Computed values

reaction AlH3(N(CH3)3)* → AlH2(N(CH3)3)* + H* on Al/Ni-terminated NiAl(110) precovered with 2.4 dmap per nm², 1.64 nm² cell, dmap: 1-dimethylamino-2-propoxide; rev-vdW-DF2 (remark: the layer has a lower arrangement that the search missed); TS Al···H distance (bond cleavage): 2.43 Å; absolute value of the transition-state imaginary frequency, frozen slab: 474 cm^-1; net charge on the adsorbate at the saddle point (Bader partitioning): 0.39 e; ZPE difference between transition state and initial state: -0.05 eV